We ran PET-OMat-S+D3(BJ) (machine-learned potential) on InGaAlSb3 (Imm2) and found that its average volume per atom is 30.9 Å^3/atom.
When Al substituting for Si (next to 4 Si) in GeSi2 (P3m1) (1 in 16) is calculated with r²SCAN, the lattice constant a is 3.907 Å, the length of lattice vector c is 9.595 Å, the mean dopant-site bond length (CN = 4) is 2.434 Å and the lattice volume change on a per-atom basis is 1.192 %.
When N substituting for C (site 1 of 4) in ZrTa7C8 (P2/m) (12.5% N) is calculated with TPSS, the density of states within about 0.4 eV of the Fermi energy is 0.301 states/eV per atom.
When MgZnSiGeO6 (R3) is calculated with rigid-ion Morse (force field), the average volume per atom is 9.5 Å^3/atom.
We ran PET-OMat-S (machine-learned potential) on BaSrMoO4 (I4mm) and found that its average volume per atom is 15.8 Å^3/atom.
When Zr replacing Y (Zr_{Y}) in LaYO3 (P3m1) (1 of 6 replaced) is calculated with vdW-DF-cx (remark: doubtful: it includes the strain energy of another functional's geometry), the ΔE_sub is 2.18 eV.
When Se replacing Cl (Se_{Cl}) in alpha-BeCl2 (Ibam) (1 of 20 replaced) is calculated with rVV10, the calculated widest gap in the density of states around E_F is 4.293 eV and the calculated energy separation between the highest filled and lowest empty states is 0.971 eV.
When a neutral Ti monovacancy (V_{Ti}) (site 1 of 2) in Ti2SiGe (Pmmm) (calculated in a cell of 32 atoms) is calculated with GGA-PBEsol, the density of states within about 0.4 eV of the Fermi energy is 0.694 states/eV per atom.
We ran GGA-PBE on a CrB-type SrSi(001) slab (16.2 Å thick film) and found that its mean nearest-neighbour distance is 2.842 Å, its film thickness t from the outermost nuclear positions is 14.76 Å and its minimum nearest-neighbour distance is 2.409 Å.
We ran EAM (force field) on a bcc V(110) slab (16.7 Å thick film) and found that its surface energy γ is 2.12 J/m^2. As measured, V (bcc, Im-3m) has a mean surface energy of 2.5 J/m².
When La replacing Mg (La_{Mg}) in MgZn3O4 (P3m1) (1 of 4 replaced) is calculated with r²SCAN (remark: doubtful), the ΔE_sub is 0.64 eV.
When WSeS (C2/m) is calculated with SevenNet-0+D3(BJ) (machine-learned potential), the average volume per atom is 18.8 Å^3/atom.
When a tetragonal GeS2(110) slab (I-42d) (9.8 Å thick film) is calculated with HSE06@PBE, the electron affinity (EA) is 4.29 eV.
We ran HSE06@PBE on a sheet of InS (P63/mmc) (4 layers) and found that its ionization energy is 6.35 eV.
We ran MACE-MPA-0 (machine-learned potential) on a neutral O interstitial (O_{i}) in Cu2O (Pn-3m) (in the oxygen-rich limit, using a cell of 24 atoms) and found that its ΔE_f is 0.15 eV.
When a ScInN2(010) slab (C2/m) (8.1 Å thick film) is calculated with LDA, the electron work function is 4.57 eV.